TaLi2SbO6 (space group P2/c, monoclinic) by DFT-r2SCAN -> volume 11.0 Å³/atom
TlAg2Sr (space group Imma, orthorhombic) by DFT-r2SCAN -> net magnetic moment 0.00 μB/atom
CuLiCl2 (space group R-3m, rhombohedral) by DFT-r2SCAN -> volume 20.8 Å³/atom
Zr3CN2 (space group P-3m1, trigonal) by DFT-r2SCAN -> formation energy -1.66 eV/atom
Pd3Ca2Sb (space group R-3m, rhombohedral) by DFT-PBEsol -> resistivity at 300 K of a square wire 8 nm wide 18.3 μΩ cm
Sn2LiAs3O12 (space group Cmm2, orthorhombic) by r2SCAN+rVV10 -> formation energy -1.55 eV/atom
cubic Tl2SiF6 by DFT-HSE06 -> calculated band gap 6.25 eV
NbLiB4 (space group P6/mmm, hexagonal) by PBEsol, at 300 K with vibrations -> volume at 300 K with vibrations by PBEsol 9.30 Å³ per atom
Ba4KAs3O (space group I4/mcm, tetragonal) by r2SCAN+rVV10 -> net magnetic moment 0.00 μB/atom
alpha-ZnCl2 by DFT-HSE06 -> calculated least direct gap 5.59 eV
ScCsO2 (space group R3m, rhombohedral) by DFT-r2SCAN -> net magnetic moment 0.00 μB/atom
TiTl2S2 (space group P-3m1, trigonal) by r2SCAN+rVV10 -> net magnetic moment 0.00 μB/atom